Simulation summary

cubic CaTl$_3$ (space group Pm-3m); PBEsol + Boltzmann transport with electron-phonon scattering (remark: the same calculation in r2SCAN missed its lab check); phonon contribution to the electrical resistivity at 295 K 14.9 μΩ·cm; EMFP at 295 K (ρλ product / phonon-limited resistivity) 6.39 nm
polar orthorhombic (Pca21) HfO2 with Y on 12.5% of the cation sites and compensating vacancies on 3.12% of the O sites, with the dopants clustered on neighbouring sites, stress-free, Hf28Y4O62 cell, single domain, axis 1 the long one and 3 along the polarization as counted from fluorite; r²SCAN+rVV10 (remark: not checked against measurements); elastic constant C$_{11}$ 345 GPa; elastic constant C$_{22}$ 406 GPa; elastic constant C$_{33}$ 400 GPa; elastic constant C$_{23}$ 142 GPa; elastic constant C$_{13}$ 109 GPa; elastic constant C$_{12}$ 151 GPa
gas-phase reaction AlMe2(NSi2H6) → AlMe2 + NSi2H6, NSi2H6: disilylamido; a collision-limit estimate on ωB97M-V//PBE0-D3(BJ) (remark: not checked against measurements); log10 of the upper limit to the high-pressure-limit rate constant (s⁻¹) at 200 °C -34.7; log10 of the upper limit to the high-pressure-limit rate constant (s⁻¹) at 300 °C -25.2; log10 of the upper limit to the high-pressure-limit rate constant (s⁻¹) at 400 °C -18.6
amorphous Si3N4 with 4.3 NH2 and 4.3 NH per nm², HfCl4 adsorbed on a full inhibitor layer of HCOOH (bound by HCOOH + NH2* → CHO2* + NH3; 4.3 per nm²), 1.16 nm² cell; HSE06-D3(BJ)//r²SCAN+rVV10 (remark: not checked against measurements; one patch of a glass that a learned potential made; the slab has a lower form); non-dissociative adsorption energy (negative if bound) -1.67 eV